First-principles data

Zr₂Pt₄S₆AsSe₅ (space group #8) (close pair) was studied in GFN1-xTB (tight binding) (remark: doubtful: it includes the strain energy of another functional's geometry), where its pairwise interaction energy ΔE_int (positive = repulsive) equals 0.355 eV.
Within PBEsol, La₃AuZn₂ (space group #123) is found to have a heat of formation of -0.43 eV/atom.
Within HISS+SOC, a La₂NiAgZn(010) slab (space group #11) (9.0 Å film) is found to have an electronic DOS in a window of about ±0.2 eV centered on the Fermi energy of 0.579 states/eV per atom.
Within PET-MAD-S 1.6 (machine-learned potential), a sodium atom occupying a hafnium lattice site (Na_Hf) in HfTiAsP (space group #187) (1 in 8) is found to have a substitutional energy of 2.22 eV.
Pd₃AgCu₂ (space group #164) was studied in EAM (force field), where its c44 equals 35.30 GPa, its Hill-averaged Poisson ratio equals 0.377, its longitudinal wave velocity of the polycrystalline aggregate equals 4.428 km s⁻¹, its transverse sound velocity vt of the polycrystalline aggregate equals 1.966 km s⁻¹ and its Debye temperature derived from elastic moduli equals 272.0 K.
Within r²SCAN+rVV10+SOC, a Pb₄CdS₃Se₂(11-20) slab (space group #160) (4.2 Å film) (remark: doubtful: it includes the strain energy of another functional's geometry) is found to have an E_surf of 0.30 J/m².
The (10-10) surface of Y3NiIn2Ga3 (space group P-62m) (18.4 Å film) was studied in PBEsol, where its electronic DOS in a window of about ±0.2 eV centered on the Fermi energy equals 0.496 states/eV per atom.
Within HSE12s, a two-dimensional crystal of niobium oxide dibromide (space group #2) (2 layers) is found to have an electron affinity of 4.68 eV.
Within HSE06, a neutral aluminum-on-magnesium antisite (Al_Mg) in SrMgInAl₂ (space group #44) (25-atom cell, from the pure elements) (remark: doubtful: it includes the strain energy of another functional's geometry) is found to have an E_f of 0.08 eV.
Within PET-OMat-S+D3(BJ) (machine-learned potential), As substituting for S in InHS (space group P-1) (1 in 8) is found to have a substitutional energy of 1.78 eV.
Within r²SCAN, a copper atom occupying a magnesium lattice site (Cu_Mg) (site 1 of 2) in Mg₂ZrFeRh₄ (space group #123) (1 in 8) is found to have a substitutional energy of 1.30 eV.
Within BLYP, an YTi₂Ru₃(110) slab (space group #123) (4.4 Å film) (remark: doubtful: it includes the strain energy of another functional's geometry) is found to have an E_surf of 1.46 J/m².
Within r²SCAN+SOC, Ag₂Cu₇ (space group #71) is found to have an electronic DOS in a window of about ±0.2 eV centered on the Fermi energy of 0.265 states/eV per atom.
a Pb₃SeTe₂(100) slab (space group #59) (4.5 Å film) was studied in r²SCAN, where its electron affinity equals 3.42 eV.
a silver(II) fluoride(010) slab (space group #60) (5.3 Å film) was studied in AM05, where its electron affinity equals 7.10 eV.
Ta substituting for Zr (15-fold site) in Zr5Ge3 (space group P63/mcm) (10% Ta) was studied in HSE03, where its electronic DOS in a window of about ±0.4 eV centered on the Fermi energy equals 0.489 states/eV per atom.
Within HSE06, Nb3Mo5 (space group Im-3m) is found to have an electronic DOS in a window of about ±0.4 eV centered on the Fermi energy of 0.474 states/eV per atom.
Within PBEsol, the (001) surface of Sc2MoO6 (space group P42/mnm) (18.5 Å film) is found to have an E_surf of 1.32 J/m².
Within HSE06, In substituting for Ag in Mg13Ag2 (space group P-1) (1 in 6) is found to have an electronic DOS in a window of about ±0.4 eV centered on the Fermi energy of 0.314 states/eV per atom.
Within r²SCAN, a tin atom occupying a tantalum lattice site (Sn_Ta) in tantalum phosphide (space group #109) (1 in 18) is found to have a substitutional energy of 4.88 eV.
Within HSE06, a CaIrGaAl(001) slab (space group #12) (14.2 Å film) is found to have a computed VBM–CBM gap of 0.00 eV.
Within SCAN+rVV10, a zinc atom occupying a copper lattice site (Zn_Cu) in MgPdCuO₄ (space group #74) (1 in 4) (remark: doubtful: it includes the strain energy of another functional's geometry) is found to have a substitutional energy of -1.54 eV.
A two-dimensional crystal of HfZrV₂S₈ (space group #12) (2 layers) was studied in r²SCAN, where its maximum local spin moment equals 1.128 Bohr magnetons.
Within r²SCAN, a neutral interstitial nitrogen atom (Nᵢ) in Pt₃Ag₄ (space group #146) (28-atom cell, Ag-rich) is found to have an E_f of 2.35 eV.